At the vdW-DF2 level, Rb2Mg2H4ClF in I4/mmm (remark: doubtful: the cell and its end members may not have kept one structure) shows an energy relative to the composition-weighted average of RbMgH<sub>2</sub>F and RbMgH<sub>2</sub>Cl in their P4/mmm forms of 26.73 meV per atom.